Simulation summary

We ran MACE-MPA-0 (machine-learned potential) on SnCaSr2O [P4/mmm, tetragonal] (remark: doubtful: the cell and its end members may not have kept one structure) and found that its enthalpy of mixing ΔH_mix from the Pm-3m end members Ca3SnO and Sr3SnO is 18.36 meV/atom.